At the r2SCAN meta-GGA level, the (112) surface of Ti2CuAuSi2 (space group Pmn21) shows an E_surf of 1.6 J/m^2.
At the r2SCAN+rVV10 level, the (111) facet of TaBaO3 (space group Pm-3m) shows an E_surf of 1.7 J/m^2.
According to r2SCAN+U+rVV10, the (001) surface of (VO)2(SO4)2·H2O (space group P-1) has an E_surf of 0.2 J/m^2.
At the r2SCAN meta-GGA level, the (010) surface of Al23VTe13S23 (space group P1) shows an E_surf of 0.5 J/m^2.
According to r2SCAN meta-GGA, the (010) facet of In4LaBa4KO12 (space group Cmmm) has an E_surf of 0.7 J/m^2.
According to r2SCAN meta-GGA, the (100) surface of L12 YPd3 (space group Pm-3m) has an E_surf of 1.7 J/m^2.
According to r2SCAN meta-GGA, the (100) surface of Ta2NbO3 (space group P4/mmm) has an E_surf of 1.8 J/m^2.
According to r2SCAN meta-GGA, the (101) surface of Zr5Al13Ge2 (space group I-4) has an E_surf of 1.5 J/m^2.
At the r2SCAN meta-GGA level, the (0001) facet of Ga7Hf10 (space group P-31m) shows an E_surf of 1.9 J/m^2.
According to r2SCAN+rVV10, the (011) facet of HfGe7Si4Se24 (space group P1) has an E_surf of 0.6 J/m^2.
According to r2SCAN meta-GGA, the (001) facet of Hf15Sc13Nd2N30 (space group C2/m) has an E_surf of 2.5 J/m^2.
At the r2SCAN meta-GGA level, the (11-20) facet of ZnMgSi2O6 (space group R3) shows an E_surf of 1.3 J/m^2.